Relaxed structures from a DFT study of interstitial H near the interface of HfO2 on Ga-terminated GaAs(001)

They can include metastable forms and reference structures, such as a clean host or a free molecule. Learned potentials proposed many of the starting structures, and made any amorphous part.

A periodic cell (As40Ga48H3Hf38O87, charge -1), relaxed in r2SCAN:
216
Lattice="11.3358 0 0 0 11.3358 0 0.2078 -0.655 27.7449" pbc="T T T"
Ga 8.272 0.29 0.217
Ga 5.751 8.33 0.234
Ga 3.45 10.824 0.259
Ga 11.094 2.995 0.39
Ga 5.937 2.69 0.471
Ga 2.574 5.571 0.495
Ga 0.396 8.128 0.6
Ga 8.774 5.521 0.816
As 8.053 9.214 0.807
As 4.355 1.303 1.706
As 4.303 6.953 1.747
As 9.919 1.338 1.753
As 1.673 9.819 1.769
As 1.393 4.048 1.898
As 7.172 4.16 1.974
As 10.208 6.952 2.078
H 6.515 10.297 2.479
Ga 8.617 8.525 3.089
Ga 0.123 11.25 3.097
Ga 2.932 2.664 3.183
Ga 5.714 5.628 3.249
Ga 5.675 -0.044 3.296
Ga 8.593 2.704 3.306
Ga 2.93 8.359 3.255
Ga 0.164 5.481 3.434
As 1.483 1.298 4.613
As 4.316 4.151 4.622
As 7.172 7.092 4.573
As 10.021 9.882 4.582
As 7.145 1.328 4.699
As 9.972 4.125 4.744
As 1.557 6.981 4.741
As 4.267 9.841 4.687
Ga 8.531 5.627 6.039
Ga 0.067 8.438 6.036
Ga 5.742 8.444 6.037
Ga 2.85 -0.116 6.086
Ga 8.603 -0.08 6.052
Ga 0.089 2.704 6.076
Ga 5.755 2.778 6.067
Ga 2.959 5.56 6.109
As 4.327 1.326 7.434
As 9.982 7.014 7.442
As 10.009 1.315 7.51
As 1.511 4.13 7.465
As 7.154 4.197 7.51
As 4.366 7.009 7.5
As 1.452 9.822 7.532
As 7.169 9.84 7.45
Ga 0.068 5.563 8.818
Ga 5.749 -0.073 8.854
Ga 2.957 2.743 8.859
Ga 8.593 2.751 8.908
Ga 5.755 5.611 8.944
Ga 2.91 8.403 8.915
Ga 8.558 8.417 8.855
Ga 11.387 -0.096 8.958
As 1.561 1.347 10.278
As 7.156 1.316 10.307
As 4.323 4.162 10.315
As 10.018 4.198 10.306
As 1.479 6.915 10.268
As 7.177 7.048 10.337
As 9.908 9.818 10.314
As 4.357 9.854 10.297
Ga 11.333 8.321 11.597
Ga 2.957 -0.055 11.715
Ga 0.2 2.81 11.652
Ga 5.76 2.754 11.705
Ga 8.604 5.631 11.723
Ga 8.461 -0.159 11.796
Ga 2.877 5.527 11.758
Ga 5.756 8.471 11.759
As 10.085 1.353 12.9
As 1.493 9.707 12.873
As 7.166 4.238 13.126
As 4.323 7.01 13.064
As 4.37 1.389 13.178
As 9.952 7.025 13.196
As 1.504 4.126 13.28
As 7.043 9.802 13.362
Ga 11.149 10.884 14.07
Ga 8.597 2.649 14.239
Ga 2.776 8.309 14.406
Ga 5.577 5.515 14.496
Ga 0.264 5.852 14.524
Ga 5.997 0.331 14.676
Ga 3.26 3.006 14.652
Ga 8.676 8.505 14.727
O 7.585 1.276 14.893
O 9.801 9.957 14.959
O 1.639 6.989 15.095
O 4.292 4.408 15.314
H 3.35 9.284 15.456
O 0.557 -0.13 15.733
O 9.038 2.985 16.033
O 3.128 2.04 16.175
O 5.937 6.11 16.207
O 11.092 5.447 16.279
O 8.205 7.823 16.41
O 5.82 0.834 16.471
O 10.889 8.118 16.513
O 5.48 9.13 16.841
Hf 1.648 0.931 17.018
Hf 7.827 1.46 16.999
Hf 10.476 10.185 16.964
O 0.767 2.778 17.11
O 3.311 -0.212 17.16
O 8.751 -0.192 17.196
Hf 1.407 7.018 17.163
O 3.474 7.272 17.19
Hf 10.401 3.823 17.282
Hf 4.224 5.258 17.27
Hf 6.375 7.592 17.538
O 2.196 5.141 17.639
O 1.676 8.995 17.793
Hf 4.545 1.386 17.944
Hf 9.712 7.339 17.924
Hf 3.777 9.337 17.893
O 11.37 0.293 18.185
O 4.074 3.474 18.272
O 9.259 5.313 18.308
O 9.169 2.343 18.543
O 6.543 1.98 18.604
O 5.338 6.047 18.73
O 10.296 9.168 18.761
Hf 1.989 3.548 18.866
O 0.194 6.931 18.88
O 7.899 7.807 18.942
O 2.472 1.528 18.951
O 4.91 -0.169 19.164
O 11.261 3.826 19.195
O 5.022 8.44 19.353
Hf 0.876 8.969 19.686
Hf 10.614 1.157 19.848
O 2.714 10.069 20.038
O 2.516 7.324 20.05
Hf 9.627 4.705 20.194
Hf 7.667 2.128 20.261
O 8.853 0.452 20.382
Hf 4.496 6.74 20.541
O 2.284 4.585 20.582
O 0.223 10.751 20.678
O 7.711 4.12 20.809
Hf 4.878 9.992 20.795
Hf 7.909 8.016 20.893
O 0.802 1.886 21.072
O 9.723 2.75 21.095
O 9.298 6.541 21.078
Hf 2.282 0.413 21.175
O 5.017 4.721 21.299
O 6.777 9.688 21.265
O 6.407 6.781 21.35
O 11.153 5.075 21.546
Hf 1.435 6.38 21.493
O 0.447 8.173 21.537
O 6.746 1.163 21.733
O 3.451 2.167 21.739
O 9.251 9.366 21.652
O 4.339 8.357 21.93
O 4.155 -0.076 22.144
Hf 8.085 -0.363 22.215
Hf 3.389 4.047 22.261
Hf 6.66 4.91 22.416
O 3.22 6.212 22.422
Hf 11.249 3.132 22.475
Hf 11.067 9.847 22.666
O 1.621 10.731 22.776
Hf 10.044 6.33 23.101
O 9.903 0.179 23.157
O 1.624 3.906 23.245
O 7.971 6.265 23.25
Hf 4.677 1.443 23.442
O 0.687 6.421 23.538
O 6.334 2.992 23.555
O 9.922 4.271 23.586
Hf 4.074 7.671 23.827
O 10.12 8.332 23.786
O 0.34 1.975 24.028
O 5.584 5.587 24.041
O 7.536 10.406 24.003
O 3.896 3.402 24.222
O 4.301 9.774 24.439
O 2.946 1.109 24.532
O 5.963 7.992 24.453
O 2.246 8.307 24.555
O 11.506 10.231 24.815
Hf 2.381 10.391 24.771
O 5.818 0.726 24.926
Hf 10.537 0.721 25.144
Hf 1.9 2.933 25.112
O 3.353 6.138 25.215
Hf 7.333 6.55 25.174
O 9.128 2.18 25.304
Hf 7.109 2.336 25.343
O 9.557 6.326 25.281
Hf 6.158 9.831 25.264
O 7.713 4.394 25.441
Hf 1.4 6.551 25.444
Hf 9.786 4.29 25.618
O 0.579 4.577 25.61
Hf 4.761 4.707 25.712
Hf 9.888 8.778 25.707
O 7.877 8.447 25.846
O 9.541 10.704 26.404
O 0.543 1.755 26.462
O 11.453 7.873 26.562
O 5.744 3.083 26.677
O 3.098 3.899 26.674
O 5.891 6.238 26.659
O 2.546 10.604 26.68
O 7.33 0.953 27.239
O 5.177 9.263 27.22
H 8.384 5.729 27.406
O 1.813 6.305 27.541
O 10.063 3.649 27.582

A periodic cell (As40Ga48H3Hf38O87, net moment 1 μB), relaxed in r2SCAN:
216
Lattice="11.3358 0 0 0 11.3358 0 0.2078 -0.655 27.7449" pbc="T T T"
Ga 8.305 0.39 0.217
Ga 5.482 8.306 0.222
Ga 3.355 10.875 0.202
Ga 5.904 2.694 0.431
Ga 11.06 3.068 0.376
Ga 2.506 5.543 0.455
Ga 0.378 8.165 0.589
Ga 8.678 5.609 0.781
As 7.18 9.793 1.46
As 4.338 1.295 1.653
As 9.941 1.377 1.745
As 4.207 6.873 1.753
As 1.675 9.824 1.754
As 1.333 4.082 1.908
As 7.16 4.15 1.93
As 10.077 7.09 2.049
Ga 5.811 11.163 3.062
Ga 0.144 11.255 3.079
Ga 2.915 2.667 3.156
Ga 5.692 5.574 3.224
Ga 2.913 8.343 3.245
Ga 8.591 2.72 3.288
Ga 8.516 8.59 3.288
Ga 0.081 5.576 3.397
H 7.368 9.698 3.994
As 1.509 1.282 4.593
As 7.167 1.251 4.599
As 4.312 4.111 4.608
As 7.158 6.959 4.615
As 4.375 9.795 4.568
As 10.12 9.887 4.621
As 9.988 4.119 4.718
As 1.554 6.967 4.729
Ga 8.635 -0.095 6.034
Ga 5.769 2.702 6.008
Ga 5.766 8.392 6.024
Ga 2.936 11.187 6.005
Ga 0.111 2.692 6.055
Ga 2.961 5.531 6.094
Ga 8.554 5.549 6.074
Ga 0.118 8.412 6.069
As 4.349 1.29 7.41
As 9.992 6.991 7.437
As 7.188 9.816 7.419
As 10.024 1.312 7.491
As 1.52 4.111 7.455
As 7.153 4.123 7.492
As 4.366 6.983 7.484
As 1.524 9.817 7.498
Ga 5.771 -0.105 8.839
Ga 2.972 2.716 8.841
Ga 0.078 5.544 8.818
Ga 8.569 8.4 8.845
Ga 0.088 -0.107 8.923
Ga 8.608 2.721 8.914
Ga 5.762 5.573 8.921
Ga 2.933 8.381 8.915
As 1.578 1.329 10.267
As 7.167 1.286 10.3
As 4.334 4.133 10.303
As 10.028 4.179 10.301
As 1.493 6.898 10.259
As 7.186 7.019 10.314
As 4.378 9.833 10.291
As 9.934 9.806 10.284
Ga 0.212 2.791 11.647
Ga 11.347 8.308 11.583
Ga 2.974 -0.073 11.711
Ga 5.773 2.729 11.702
Ga 2.889 5.506 11.749
Ga 8.611 5.613 11.717
Ga 8.482 -0.18 11.785
Ga 5.774 8.446 11.751
As 10.094 1.338 12.897
As 1.502 9.692 12.865
As 7.177 4.217 13.124
As 4.335 6.989 13.055
As 4.38 1.373 13.182
As 9.963 7.015 13.182
As 1.513 4.11 13.275
As 7.054 9.79 13.351
Ga 11.163 10.873 14.068
Ga 8.606 2.628 14.248
Ga 2.788 8.293 14.394
Ga 5.582 5.493 14.492
Ga 0.27 5.839 14.517
Ga 6.007 0.32 14.689
Ga 3.266 2.992 14.656
Ga 8.688 8.499 14.71
O 7.596 1.258 14.909
O 9.805 9.956 14.955
O 1.649 6.974 15.088
O 4.298 4.393 15.321
H 3.361 9.267 15.448
O 0.567 -0.136 15.733
O 9.042 2.972 16.044
O 3.124 2.029 16.181
O 5.939 6.101 16.201
O 11.09 5.445 16.279
O 8.214 7.81 16.392
O 5.824 0.834 16.487
O 10.901 8.117 16.502
O 5.486 9.128 16.851
Hf 1.655 0.917 17.025
Hf 7.828 1.456 17.017
Hf 10.475 10.184 16.957
O 0.767 2.769 17.129
O 3.323 -0.22 17.19
O 8.751 -0.198 17.213
Hf 1.412 7.013 17.15
O 3.479 7.269 17.193
Hf 10.402 3.823 17.286
Hf 4.231 5.253 17.274
Hf 6.39 7.584 17.52
O 2.2 5.137 17.63
O 1.68 8.99 17.785
Hf 9.721 7.329 17.901
Hf 3.778 9.318 17.899
Hf 4.553 1.387 17.963
O 11.365 0.291 18.186
O 4.073 3.472 18.281
O 9.252 5.312 18.309
O 6.547 1.984 18.632
O 9.163 2.334 18.565
O 5.346 6.056 18.732
O 10.294 9.16 18.751
Hf 1.98 3.546 18.856
O 0.202 6.933 18.876
O 7.909 7.812 18.923
O 2.474 1.522 18.966
O 4.921 -0.133 19.22
O 11.257 3.848 19.196
O 5.034 8.451 19.37
Hf 0.873 8.964 19.67
Hf 10.584 1.141 19.849
O 2.718 10.062 20.032
O 2.538 7.328 20.058
Hf 9.618 4.708 20.195
Hf 7.648 2.127 20.301
O 8.82 0.455 20.433
Hf 4.513 6.749 20.548
O 2.278 4.594 20.573
O 0.214 10.745 20.663
O 7.707 4.122 20.837
Hf 4.876 9.986 20.81
Hf 7.92 8.051 20.866
Hf 2.299 0.43 21.129
O 0.796 1.88 21.05
O 9.721 2.75 21.088
O 9.263 6.54 21.106
O 5.034 4.751 21.307
O 6.768 9.692 21.327
O 6.438 6.807 21.364
O 11.15 5.088 21.542
Hf 1.445 6.391 21.493
O 0.45 8.18 21.526
O 9.248 9.403 21.634
O 3.49 2.178 21.696
O 6.722 1.165 21.812
O 4.37 8.345 21.969
O 4.137 -0.079 22.152
Hf 3.393 4.06 22.226
Hf 8.074 -0.37 22.282
Hf 6.678 4.961 22.436
O 3.222 6.214 22.437
Hf 11.258 3.127 22.451
Hf 11.068 9.863 22.629
O 1.615 10.756 22.749
Hf 10.036 6.316 23.092
O 9.902 0.2 23.158
O 1.634 3.894 23.223
O 7.977 6.269 23.344
Hf 4.72 1.465 23.38
O 0.683 6.431 23.533
O 6.369 3.065 23.568
O 9.907 4.248 23.55
O 10.106 8.325 23.736
Hf 4.15 7.642 23.858
O 0.348 1.971 24.02
O 5.557 5.649 24.051
O 7.669 10.276 24.101
O 3.912 3.414 24.19
O 4.352 9.78 24.431
O 2.991 1.115 24.498
O 2.294 8.305 24.543
O 6.036 8.008 24.572
Hf 2.417 10.394 24.694
O 5.898 0.721 24.835
O 11.501 10.233 24.775
Hf 10.558 0.719 25.143
Hf 1.923 2.923 25.078
O 3.333 6.134 25.245
O 9.142 2.169 25.311
Hf 7.131 2.369 25.33
O 9.627 6.291 25.296
Hf 7.394 6.538 25.294
Hf 6.166 9.868 25.297
Hf 1.387 6.579 25.424
O 7.758 4.405 25.521
Hf 9.857 4.26 25.579
O 0.611 4.576 25.58
Hf 9.894 8.802 25.632
Hf 4.742 4.702 25.685
O 7.987 8.356 26.13
O 0.51 1.81 26.459
O 9.576 10.688 26.462
O 5.724 3.077 26.641
O 11.416 7.929 26.564
O 2.465 10.642 26.614
O 3.086 3.875 26.657
O 5.844 6.235 26.691
O 7.306 0.951 27.197
O 5.064 9.264 27.166
H 8.223 5.927 27.492
O 1.742 6.298 27.534
O 10.034 3.76 27.593

A periodic cell (As40Ga48H3Hf38O87, charge +1), relaxed in r2SCAN:
216
Lattice="11.3358 0 0 0 11.3358 0 0.2078 -0.655 27.7449" pbc="T T T"
Ga 8.328 0.418 0.209
Ga 5.512 8.3 0.204
Ga 3.373 10.875 0.172
Ga 5.907 2.7 0.414
Ga 11.063 3.092 0.354
Ga 2.523 5.55 0.427
Ga 0.444 8.187 0.537
Ga 8.652 5.614 0.74
As 7.182 9.846 1.478
As 4.346 1.292 1.643
As 9.953 1.407 1.743
As 4.21 6.892 1.742
As 1.687 9.848 1.75
As 1.348 4.091 1.89
As 7.162 4.157 1.925
As 10.166 7.034 1.962
Ga 8.907 8.857 2.866
Ga 0.165 -0.037 3.07
Ga 2.907 2.658 3.141
Ga 5.808 11.209 3.082
Ga 5.62 5.517 3.182
Ga 2.918 8.358 3.237
Ga 8.593 2.732 3.286
Ga 0.124 5.569 3.41
H 7.827 7.694 3.924
As 1.511 1.297 4.601
As 7.158 1.28 4.605
As 4.277 4.092 4.618
As 4.371 9.815 4.565
As 10.104 9.942 4.626
As 9.988 4.135 4.711
As 1.56 6.989 4.729
As 6.942 6.793 4.815
Ga 2.924 -0.142 6.017
Ga 8.588 -0.066 6.049
Ga 5.746 2.702 6.027
Ga 0.098 2.698 6.06
Ga 2.939 5.533 6.104
Ga 0.099 8.409 6.061
Ga 5.678 8.452 6.113
Ga 8.58 5.496 6.153
As 4.336 1.289 7.425
As 7.181 9.825 7.443
As 10.014 1.308 7.492
As 1.506 4.11 7.462
As 7.132 4.099 7.527
As 4.328 6.973 7.521
As 9.986 7.002 7.451
As 1.502 9.815 7.493
Ga 0.071 5.542 8.833
Ga 0.076 -0.111 8.932
Ga 5.755 -0.1 8.865
Ga 2.958 2.717 8.855
Ga 8.596 2.699 8.941
Ga 2.897 8.384 8.941
Ga 8.558 8.399 8.87
Ga 5.749 5.57 8.952
As 1.566 1.324 10.269
As 7.158 1.274 10.324
As 4.321 4.125 10.319
As 10.015 4.173 10.304
As 1.475 6.892 10.278
As 7.17 7.021 10.326
As 4.363 9.827 10.299
As 9.924 9.807 10.296
Ga 11.33 8.304 11.598
Ga 2.967 -0.073 11.72
Ga 5.76 2.717 11.722
Ga 0.2 2.783 11.651
Ga 8.596 5.607 11.72
Ga 8.473 -0.189 11.812
Ga 2.882 5.504 11.766
Ga 5.762 8.448 11.773
As 10.088 1.332 12.907
As 1.497 9.69 12.859
As 7.165 4.212 13.121
As 4.323 6.99 13.071
As 4.375 1.353 13.198
As 9.948 7.003 13.18
As 1.508 4.093 13.271
As 7.05 9.784 13.373
Ga 11.176 10.877 14.077
Ga 8.593 2.626 14.243
Ga 2.764 8.292 14.401
Ga 5.569 5.479 14.492
Ga 0.259 5.818 14.496
Ga 5.991 0.3 14.732
Ga 3.255 2.972 14.663
Ga 8.698 8.491 14.716
O 7.564 1.272 14.909
O 9.821 9.945 14.95
O 1.615 6.976 15.064
O 4.282 4.38 15.318
H 3.311 9.281 15.463
O 0.598 -0.159 15.738
O 9.051 2.965 16.029
O 3.133 1.991 16.176
O 5.932 6.081 16.199
O 11.113 5.415 16.262
O 8.203 7.796 16.385
O 5.845 0.781 16.539
O 10.862 8.083 16.498
O 5.454 9.09 16.816
Hf 1.688 0.882 17.044
Hf 7.849 1.451 17.012
Hf 10.494 10.165 16.956
O 0.77 2.73 17.142
Hf 1.361 6.971 17.13
O 3.429 7.238 17.14
O 8.777 -0.207 17.201
O 3.37 -0.242 17.293
Hf 10.412 3.8 17.279
Hf 4.221 5.243 17.269
Hf 6.399 7.578 17.495
O 2.19 5.115 17.615
O 1.632 8.968 17.751
Hf 3.726 9.22 17.849
Hf 9.699 7.327 17.921
Hf 4.582 1.414 18.012
O 11.39 0.257 18.193
O 4.076 3.477 18.284
O 9.245 5.302 18.291
O 9.203 2.314 18.547
O 6.593 2.052 18.598
O 5.321 6.097 18.717
O 10.289 9.151 18.756
Hf 1.968 3.538 18.853
O 0.186 6.914 18.878
O 7.891 7.829 18.921
O 2.473 1.529 18.979
O 11.264 3.867 19.187
O 5.012 8.511 19.347
O 4.94 0.132 19.465
Hf 0.872 8.97 19.66
Hf 10.59 1.126 19.839
O 2.543 7.337 20.027
O 2.731 10.066 20.004
Hf 9.623 4.714 20.179
Hf 7.654 2.129 20.299
O 8.818 0.452 20.424
Hf 4.514 6.773 20.546
O 2.277 4.592 20.565
O 0.218 10.737 20.657
O 7.715 4.127 20.828
Hf 4.878 10.016 20.812
Hf 7.926 8.07 20.864
O 0.804 1.876 21.04
Hf 2.334 0.446 21.098
O 9.727 2.751 21.07
O 9.268 6.551 21.084
O 5.037 4.769 21.288
O 6.77 9.706 21.334
O 6.442 6.824 21.351
O 11.153 5.092 21.529
Hf 1.45 6.394 21.466
O 0.455 8.181 21.512
O 9.255 9.413 21.633
O 3.518 2.177 21.691
O 6.75 1.189 21.838
O 4.375 8.355 21.968
O 4.124 -0.101 22.21
Hf 3.4 4.066 22.206
Hf 8.085 -0.358 22.283
Hf 11.267 3.128 22.43
Hf 6.684 4.975 22.411
O 3.227 6.222 22.411
Hf 11.083 9.872 22.615
O 1.617 10.779 22.734
O 9.92 0.216 23.142
Hf 10.045 6.324 23.067
O 1.643 3.895 23.208
O 7.989 6.273 23.326
Hf 4.727 1.467 23.374
O 9.912 4.254 23.531
O 0.693 6.428 23.508
O 6.377 3.096 23.574
O 10.12 8.325 23.724
Hf 4.173 7.648 23.847
O 0.351 1.989 24.017
O 5.572 5.669 24.035
O 7.715 10.283 24.114
O 3.918 3.425 24.175
O 3.001 1.127 24.509
O 6.069 8.02 24.547
O 2.305 8.31 24.509
O 4.371 9.77 24.459
Hf 2.439 10.402 24.663
O 5.922 0.726 24.825
O 11.507 10.238 24.765
Hf 10.568 0.723 25.124
Hf 1.934 2.931 25.062
O 3.348 6.132 25.216
O 9.15 2.173 25.301
Hf 7.144 2.38 25.312
O 9.632 6.297 25.288
Hf 7.411 6.545 25.274
Hf 6.201 9.868 25.291
Hf 1.406 6.59 25.385
O 7.774 4.419 25.534
Hf 9.875 4.265 25.55
O 0.623 4.589 25.576
Hf 9.902 8.81 25.615
Hf 4.757 4.702 25.655
O 7.994 8.363 26.135
O 0.515 1.821 26.453
O 11.434 7.933 26.537
O 9.595 10.693 26.47
O 5.735 3.08 26.633
O 3.107 3.879 26.646
O 2.468 10.623 26.596
O 5.854 6.246 26.678
O 7.313 0.953 27.201
O 5.103 9.268 27.185
H 8.19 5.989 27.525
O 1.806 6.327 27.499
O 10.021 3.77 27.58

A periodic cell (As40Ga48H3Hf38O87, charge -1), relaxed in r2SCAN:
216
Lattice="11.3358 0 0 0 11.3358 0 0.2078 -0.655 27.7449" pbc="T T T"
Ga 8.306 0.374 0.226
Ga 3.367 10.867 0.211
Ga 5.53 8.324 0.252
Ga 5.915 2.702 0.438
Ga 11.06 3.062 0.385
Ga 2.516 5.536 0.442
Ga 0.401 8.169 0.58
Ga 8.688 5.593 0.774
As 7.235 9.8 1.498
As 4.327 1.318 1.647
As 4.209 6.835 1.702
As 9.932 1.384 1.752
As 1.661 9.843 1.764
As 1.342 4.082 1.9
As 7.164 4.157 1.94
As 10.127 7.047 2.013
Ga 5.862 11.251 3.01
Ga 0.127 -0.048 3.115
Ga 2.887 2.666 3.186
Ga 5.695 5.599 3.23
Ga 2.87 8.281 3.189
Ga 8.587 8.536 3.179
Ga 8.596 2.735 3.305
H 5.679 8.543 3.349
Ga 0.095 5.558 3.41
As 4.676 9.499 4.265
As 1.513 1.271 4.631
As 7.15 1.292 4.622
As 4.311 4.125 4.61
As 7.201 7.005 4.568
As 10.048 9.886 4.597
As 9.988 4.128 4.738
As 1.524 6.99 4.747
Ga 3.076 11.026 5.821
Ga 8.605 -0.082 6.036
Ga 0.113 2.691 6.046
Ga 8.551 5.578 6.049
Ga 5.732 2.713 6.058
Ga 2.951 5.546 6.089
Ga 5.819 8.35 6.079
Ga 0.087 8.457 6.094
As 4.286 1.276 7.394
As 9.977 7.004 7.447
As 10.014 1.315 7.489
As 1.512 4.123 7.457
As 7.149 4.154 7.49
As 4.346 6.993 7.503
As 7.173 9.845 7.452
As 1.523 9.873 7.479
Ga 5.73 -0.058 8.836
Ga 2.977 2.728 8.834
Ga 0.073 5.558 8.816
Ga 0.075 -0.118 8.918
Ga 8.591 2.73 8.901
Ga 5.748 5.58 8.932
Ga 2.887 8.417 8.9
Ga 8.562 8.417 8.86
As 1.564 1.341 10.258
As 7.156 1.298 10.307
As 4.322 4.148 10.323
As 10.017 4.186 10.297
As 1.485 6.91 10.267
As 7.167 7.036 10.323
As 4.363 9.843 10.289
As 9.916 9.821 10.309
Ga 0.2 2.793 11.639
Ga 11.334 8.316 11.587
Ga 2.963 -0.058 11.698
Ga 5.762 2.738 11.707
Ga 8.598 5.621 11.706
Ga 8.46 -0.173 11.794
Ga 2.883 5.525 11.757
Ga 5.756 8.464 11.759
As 10.082 1.345 12.904
As 1.496 9.707 12.862
As 7.167 4.23 13.124
As 4.322 7.008 13.079
As 4.376 1.37 13.191
As 9.949 7.013 13.183
As 1.509 4.106 13.272
As 7.042 9.799 13.375
Ga 11.165 10.887 14.072
Ga 8.594 2.642 14.243
Ga 2.759 8.308 14.4
Ga 5.568 5.493 14.493
Ga 0.259 5.826 14.497
Ga 5.991 0.317 14.717
Ga 3.257 2.982 14.656
Ga 8.686 8.5 14.712
O 7.564 1.29 14.918
O 9.817 9.95 14.96
O 1.616 6.984 15.077
O 4.286 4.387 15.328
H 3.298 9.274 15.49
O 0.587 -0.148 15.741
O 9.048 2.977 16.04
O 3.128 2.005 16.179
O 5.932 6.088 16.21
O 11.11 5.425 16.272
O 8.201 7.808 16.398
O 5.839 0.795 16.532
O 10.866 8.092 16.508
O 5.459 9.097 16.832
Hf 1.681 0.895 17.041
Hf 7.843 1.459 17.013
Hf 10.49 10.171 16.956
O 0.766 2.741 17.148
Hf 1.365 6.977 17.136
O 8.774 -0.196 17.207
O 3.435 7.241 17.163
O 3.355 -0.236 17.275
Hf 10.409 3.812 17.287
Hf 4.221 5.245 17.275
Hf 6.395 7.579 17.511
O 2.189 5.118 17.626
O 1.636 8.97 17.763
Hf 9.698 7.334 17.927
Hf 3.731 9.237 17.858
Hf 4.575 1.408 18.003
O 11.386 0.265 18.195
O 4.075 3.477 18.29
O 9.241 5.308 18.303
O 6.584 2.047 18.607
O 9.197 2.321 18.554
O 5.324 6.085 18.729
O 10.288 9.157 18.76
Hf 1.97 3.541 18.866
O 0.183 6.919 18.881
O 7.889 7.825 18.936
O 2.474 1.529 18.978
O 11.262 3.873 19.195
O 4.95 0.068 19.406
O 5.004 8.494 19.354
Hf 0.871 8.966 19.669
Hf 10.587 1.125 19.844
O 2.532 7.336 20.046
O 2.725 10.068 20.011
Hf 9.618 4.712 20.191
Hf 7.656 2.127 20.303
O 8.819 0.448 20.424
O 2.28 4.598 20.573
Hf 4.507 6.763 20.558
O 0.214 10.737 20.663
O 7.711 4.123 20.841
Hf 4.873 10.008 20.815
Hf 7.918 8.055 20.883
O 0.799 1.878 21.041
Hf 2.319 0.44 21.116
O 9.723 2.747 21.075
O 9.267 6.545 21.095
O 5.034 4.759 21.302
O 6.765 9.698 21.331
O 6.431 6.813 21.362
O 11.15 5.088 21.538
Hf 1.442 6.39 21.488
O 0.449 8.18 21.52
O 9.248 9.404 21.64
O 3.499 2.18 21.695
O 6.746 1.179 21.825
O 4.367 8.351 21.972
O 4.127 -0.09 22.191
Hf 3.398 4.063 22.228
Hf 8.077 -0.365 22.29
Hf 11.258 3.124 22.446
Hf 6.676 4.956 22.441
O 3.223 6.218 22.426
Hf 11.075 9.869 22.629
O 1.617 10.766 22.738
O 9.91 0.204 23.15
Hf 10.039 6.316 23.09
O 1.634 3.894 23.21
O 7.976 6.275 23.329
Hf 4.713 1.469 23.391
O 9.904 4.246 23.538
O 0.687 6.429 23.52
O 6.365 3.07 23.569
O 10.117 8.327 23.735
Hf 4.154 7.648 23.861
O 0.345 1.976 24.016
O 5.556 5.651 24.048
O 7.675 10.29 24.109
O 3.911 3.421 24.186
O 4.353 9.77 24.446
O 2.987 1.121 24.507
O 2.289 8.308 24.528
O 6.049 8.014 24.553
Hf 2.421 10.397 24.692
O 5.894 0.721 24.838
O 11.508 10.241 24.77
Hf 10.562 0.724 25.149
Hf 1.923 2.929 25.076
O 3.335 6.14 25.235
O 9.14 2.168 25.294
Hf 7.129 2.365 25.335
O 9.631 6.287 25.281
Hf 7.399 6.542 25.289
Hf 6.17 9.863 25.307
Hf 1.388 6.582 25.419
O 7.761 4.405 25.507
Hf 9.855 4.256 25.571
O 0.609 4.58 25.567
Hf 9.899 8.812 25.631
Hf 4.746 4.714 25.695
O 7.992 8.357 26.115
O 0.511 1.81 26.456
O 9.583 10.694 26.459
O 5.728 3.086 26.641
O 3.081 3.869 26.635
O 11.42 7.931 26.553
O 2.481 10.627 26.61
O 5.858 6.249 26.677
O 7.313 0.954 27.195
O 5.087 9.27 27.17
H 8.238 5.915 27.481
O 1.753 6.298 27.511
O 10.03 3.739 27.572
